With r2SCAN+rVV10, we obtain for AlN (wurtzite) ((0001) film at +3% biaxial strain, single domain) (remark: not checked against measurements) an elastic modulus C11 of 352 GPa, an elastic modulus C12 of 97 GPa, an elastic modulus C13 of 105 GPa, an elastic modulus C33 of 293 GPa and an elastic modulus C44 of 132 GPa.
Calculations on wurtzite AlN with B on 6.25% of the cation sites (stress-free, one quasi-random Al45B3N48 cell, single domain) with LDA (remark: not checked against measurements) yield an elastic modulus C11 of 409 GPa, an elastic modulus C12 of 146 GPa, an elastic modulus C13 of 116 GPa, an elastic modulus C33 of 384 GPa and an elastic modulus C44 of 120 GPa.
Calculations on wurtzite ZnO with Cd on 25% of the cation sites ((0001) film at -2% biaxial strain, one quasi-random Zn36Cd12O48 cell, single domain) with LDA (remark: not checked against measurements; the gap is narrow, which makes responses unsure) yield an elastic modulus C11 of 194 GPa, an elastic modulus C12 of 134 GPa, an elastic modulus C13 of 128 GPa, an elastic modulus C33 of 241 GPa and an elastic modulus C44 of 27 GPa.
With r2SCAN, we obtain for wurtzite AlN with Ga on 66.7% of the cation sites (stress-free, one quasi-random Ga32Al16N48 cell, single domain) (remark: not checked against measurements) an elastic modulus C11 of 375 GPa, an elastic modulus C12 of 134 GPa, an elastic modulus C13 of 97 GPa, an elastic modulus C33 of 402 GPa and an elastic modulus C44 of 104 GPa.
Calculations on Si-doped, O-deficient polar orthorhombic Pca2_1 ZrO₂ with Si on 6.25% of cation sites and uncompensated vacancies on 1.56% of O sites (stress-free, one quasi-random Zr30Si2O63 cell, single domain, axis 1 the long one and 3 along the polarization as counted from fluorite) with r2SCAN (remark: not checked against measurements) yield an elastic modulus C11 of 299 GPa, an elastic modulus C22 of 364 GPa, an elastic modulus C33 of 363 GPa, an elastic modulus C23 of 125 GPa, an elastic modulus C13 of 94 GPa and an elastic modulus C12 of 115 GPa.
With r2SCAN, we obtain for Te-substituted Pca2₁ HfO₂, 6.25% of cation sites (stress-free, one quasi-random Hf30Te2O64 cell, single domain, axis 1 the long one and 3 along the polarization as counted from fluorite) (remark: not checked against measurements) an elastic modulus C11 of 365 GPa, an elastic modulus C22 of 389 GPa, an elastic modulus C33 of 387 GPa, an elastic modulus C23 of 127 GPa, an elastic modulus C13 of 109 GPa and an elastic modulus C12 of 143 GPa.
Calculations on polar orthorhombic (Pca21) HfO2 with Sc on 6.25% of the cation sites and compensating vacancies on 1.56% of the O sites ((001) film at +2% biaxial strain, one quasi-random Hf30Sc2O63 cell, single domain, axis 1 the long one and 3 along the polarization as counted from fluorite) with r2SCAN+rVV10 (remark: not checked against measurements) yield an elastic modulus C11 of 276 GPa, an elastic modulus C22 of 376 GPa, an elastic modulus C33 of 367 GPa, an elastic modulus C23 of 112 GPa, an elastic modulus C13 of 78 GPa and an elastic modulus C12 of 86 GPa.
Calculations on polar o-ZrO₂ with 12.5% of the cations replaced by Cr and 3.12% of the O sites left vacant as compensation (stress-free, one quasi-random Zr28Cr4O62 cell, single domain, axis 1 the long one and 3 along the polarization as counted from fluorite) with r2SCAN (remark: not checked against measurements) yield an elastic modulus C11 of 327 GPa, an elastic modulus C22 of 362 GPa, an elastic modulus C33 of 371 GPa, an elastic modulus C23 of 131 GPa, an elastic modulus C13 of 106 GPa and an elastic modulus C12 of 135 GPa.
Calculations on Ca,O-codoped wurtzite AlN with 2.08% of the cation sites occupied by Ca and 2.08% of the anion sites by O (stress-free, one quasi-random Al47CaN47O cell, single domain) with r2SCAN+rVV10 (remark: not checked against measurements) yield an elastic modulus C11 of 393 GPa, an elastic modulus C12 of 141 GPa, an elastic modulus C13 of 109 GPa, an elastic modulus C33 of 366 GPa and an elastic modulus C44 of 118 GPa.
Calculations on polar o-ZrO₂ with 6.25% of the cations replaced by Sc and 1.56% of the O sites left vacant as compensation ((111) film at -2% biaxial strain, one quasi-random Zr30Sc2O63 cell, single domain, axis 1 the long one and 3 along the polarization as counted from fluorite) with PBEsol (remark: not checked against measurements) yield an elastic modulus C11 of 392 GPa, an elastic modulus C22 of 378 GPa, an elastic modulus C33 of 370 GPa, an elastic modulus C23 of 134 GPa, an elastic modulus C13 of 134 GPa and an elastic modulus C12 of 172 GPa.
With r2SCAN, we obtain for polar orthorhombic (Pca21) HfO2 with Nd on 12.5% of the cation sites and compensating vacancies on 3.12% of the O sites (stress-free, one quasi-random Hf28Nd4O62 cell, single domain, axis 1 the long one and 3 along the polarization as counted from fluorite) (remark: not checked against measurements; the polar phase is strongly distorted) an elastic modulus C11 of 291 GPa, an elastic modulus C22 of 395 GPa, an elastic modulus C33 of 382 GPa, an elastic modulus C23 of 132 GPa, an elastic modulus C13 of 84 GPa and an elastic modulus C12 of 120 GPa.
With r2SCAN, we obtain for polar orthorhombic (Pca21) HfO2 with Y on 6.25% of the cation sites and Ta on 6.25% of the cation sites (stress-free, one quasi-random Hf28Y2Ta2O64 cell, single domain, axis 1 the long one and 3 along the polarization as counted from fluorite) (remark: not checked against measurements) an elastic modulus C11 of 370 GPa, an elastic modulus C22 of 407 GPa, an elastic modulus C33 of 398 GPa, an elastic modulus C23 of 131 GPa, an elastic modulus C13 of 108 GPa and an elastic modulus C12 of 142 GPa.